Computed values

With PBEsol, we obtain for a cobalt substitutional on iridium (Co_Ir) in tetragonal Ir2 Ta1 Zr1 (P4/mmm) (sublattice concentration 1/16) a substitutional energy of 1.01 eV. Calculations on a neutral Nb-on-Ni antisite in Nb2PtNi (I4/mmm) (36-atom cell, from the pure elements) with r2SCAN+rVV10 yield a defect formation energy of 1.20 eV. Calculations on rhombohedral Ga4 Hg1 Sb4 Te1 (R3m) with r²SCAN yield a volume of 30.0 Å³ per atom. Calculations on tetragonal Hg1 Mg1 Te4 Zn2 (I-42m) with HSE06 yield a volume of 31.6 Å³ per atom. Calculations on tetragonal Al2 Fe1 Ga4 Y2 (I4/mmm) with r²SCAN yield an average DOS within approximately ±0.4 eV of the Fermi level of 0.363 states/eV per atom, a DOS spin polarization near E_F of -30.57 %, a Hill-averaged shear modulus G_H of 28.44 GPa, a Young's modulus (Voigt–Reuss–Hill average) of 76.87 GPa, a highest phonon frequency at q = 0 for the cell used in the calculation of 342.0 cm-1 and a max. atomic spin moment m_s of 2.298 μ_B. Calculations on Fe13SnGe2 (P4/mmm) with PBEsol yield an average DOS within approximately ±0.4 eV of the Fermi level of 0.926 states/eV per atom, a DOS spin polarization near E_F of -15.74 %, a max. atomic spin moment m_s of 2.478 μ_B and an energy of mixing ΔE_mix (reference states: Fe13Ge3 and Fe13Sn3, both in space group Pm-3m) of 11.45 meV atom⁻¹. With r²SCAN, we obtain for orthorhombic Ir1 O1 Ti3 (Cmcm) a length of lattice vector a of 2.991 angstrom, a unit-cell parameter b of 10.84 angstrom and a lattice parameter c of 8.278 angstrom. Calculations on YAu6Al (C2/m) with PET-OMAD-S (machine-learned potential) yield a frequency of the lowest Γ-point optical mode (negative values denote imaginary frequencies) of 46.75 cm-1. Calculations on the (110) face of tetragonal Al2 As1 P1 (I-42d) (9.8 Å thin film) with r2SCAN+D3(BJ)-ATM yield an electron affinity (EA) of 4.54 eV. Calculations on a palladium substitutional on iridium (Pd_Ir) in L12 TaIr3 (sublattice concentration 1/24) with PBEsol yield an average DOS within approximately ±0.4 eV of the Fermi level of 0.392 states/eV per atom. With SevenNet-l3i5 (machine-learned potential), we obtain for GdNi4As2 (P42/mnm) a Hill-averaged shear modulus G_H of 49.25 GPa, a Young's modulus (Voigt–Reuss–Hill average) of 132.8 GPa, a c11 of 187.7 GPa, a c12 of 122.3 GPa, a c13 of 117.8 GPa and a c33 of 219.4 GPa. Calculations on the (11-20) face of trigonal Al2 Ga1 N2 P1 (P3m1) (10.0 Å thin film) with PBEsol yield a surface energy per unit area of 0.72 J/m2. With SCAN, we obtain for a neutral missing phosphorus atom (v_P) (site 2 of 3) in monoclinic Al1 Ga1 P1 Sb1 (Pm) (24-atom cell, chemical potentials of the pure elements) (remark: doubtful: it includes the strain energy of another functional's geometry) a defect formation energy of 3.78 eV. Calculations on a carbon substitutional on nitrogen (C_N) in cubic N1 Ta3 Zn2 (P4_132) (sublattice concentration 1/4) with PBEsol yield a substitutional energy of 1.57 eV. Calculations on the (10-10) face of hexagonal Fe3 Ru1 Ta2 (P6_3/mmc) (4.1 Å thin film) with HSE12 yield a calculated band gap of 0.00 eV. With r²SCAN, we obtain for the (001) surface of PoSe3 (Im-3m) (8.8 Å film) a work function Φ of 4.45 eV. With r2SCAN+rVV10, we obtain for the (11-20) face of trigonal O6 Pd1 Pt1 Sr1 (P312) (5.2 Å thin film) an ionization potential (IP) of 6.57 eV. Calculations on monoclinic Ag2 Ba1 Se2 Si1 Te2 (C2) with HSE06 yield a length of lattice vector a of 10.23 angstrom, a unit-cell parameter b of 8.566 angstrom, a lattice parameter c of 7.273 angstrom, a theoretical density of 5.563 g/cm^3, a nearest-neighbor distance averaged over all atoms of 2.580 angstrom and a conventional unit-cell parameter β of 131.9 degrees. With r2SCAN+rVV10, we obtain for the (110) face of tetragonal B1 Ni1 (I4_1/amd) (4.1 Å thin film) a work function Φ of 5.39 eV. With PET-OMat-S (machine-learned potential), we obtain for orthorhombic Al3 Co5 Fe4 (Imm2) a transverse sound velocity v_t of the polycrystalline aggregate of 3.767 km s⁻¹ and an elastic-constant Debye temperature T_D of 553.8 K. With HSEsol, we obtain for the (100) surface of Cd3Hg2S3Se2 (C2) (18.8 Å film) an ionization potential (IP) of 6.49 eV. With r²SCAN, we obtain for the (010) face of monoclinic Co3 Fe1 Pt1 (P2_1/m) (3.6 Å thin film) a surface energy per unit area of 2.22 J/m2. With PBEsol, we obtain for tetragonal Ge4 La2 Mn3 Zn1 (P-4m2) an average DOS within approximately ±0.4 eV of the Fermi level of 0.608 states/eV per atom, a DOS spin polarization near E_F of -27.41 % and a max. atomic spin moment m_s of 3.194 μ_B. Calculations on the (100) surface of BaIrPdIn2 (P4/nmm) (7.0 Å film) with r²SCAN yield a nearest-neighbor distance averaged over all atoms of 2.779 angstrom, an extent of the slab's atomic coordinates along the surface normal of 5.050 angstrom and a shortest interatomic distance d_min of 2.604 angstrom. Calculations on a neutral missing zirconium atom (v_Zr) (site 1 of 3) in monoclinic Sb2 Sn1 Zr5 (C2/c) (32-atom cell, chemical potentials of the pure elements) with SOGGA (remark: doubtful: it includes the strain energy of another functional's geometry) yield a defect formation energy of 2.29 eV. With HSE06, we obtain for a lead substitutional on gallium (Pb_Ga) in hexagonal Ga2 Hf6 Ru1 (P-62m) (sublattice concentration 1/6) a substitutional energy of 0.63 eV. With PET-OMat-S (machine-learned potential), we obtain for neutral carbon in an interstitial position (C_i) in tetragonal Cu8 Pt1 (I4/mmm) (27-site supercell, μ_Cu at the Cu-rich limit) a defect formation energy of 2.47 eV. With PET-OMat-S+D3(BJ) (machine-learned potential), we obtain for a neutral missing iodine atom (v_I) in hexagonal Ca2 I1 N1 (P6_3/mmc) (32-atom cell, chemical potentials of the pure elements) a defect formation energy of 3.59 eV. Calculations on the (100) face of monoclinic Ge4 Mo3 Zr2 (P2_1/c) (12.8 Å thin film) with r²SCAN yield a surface energy per unit area of 1.63 J/m2. Calculations on substitutional rhenium (Re_W) in W (sublattice concentration 1/32) with HSE06 yield an average DOS within approximately ±0.4 eV of the Fermi level of 0.382 states/eV per atom. With HSE06, we obtain for the (010) surface of Cu2ZnSnSeTe3 (Cm) (4.2 Å film) an ionization potential (IP) of 5.84 eV. With r2SCAN+SOC, we obtain for neutral zirconium on the hafnium site (Zr_Hf) in trigonal Hf1 N2 Zr3 (P-3m1) (simulation box of 36 atoms) an average DOS within approximately ±0.4 eV of the Fermi level of 0.678 states/eV per atom.